| Formula | Space group | Functional | Random-phase approximation (RPA) formation energy E_f normalized per F atom [eV] |
|---|---|---|---|
| PbRuF6 | P-1 | derived from the RPA on formation and cohesion (on r²SCAN's orbitals) | -2.65 |
| NaIrF6 | R-3 | derived from the RPA on formation and cohesion (on r²SCAN's orbitals) | -2.46 |